amorphous ternary oxide containing gallium and zinc in a mole ratio of 1 to 5, Zn atom (bonded to 4 O; 2.44 Å from the defect) (the higher in coupling of 2 such) at interstitial H (charge +1; as a hydroxyl; nearest metals Zn at 2.4 Å, Zn at 2.4 Å, Zn at 2.5 Å, Zn at 2.6 Å and Zn at 2.8 Å)
functional: LAK on r2SCAN geometries
remark: such values missed their lab check; a learned potential made the glass; includes a lasting rearrangement of the glass
⁶⁷Zn C_Q: 22.4 MHz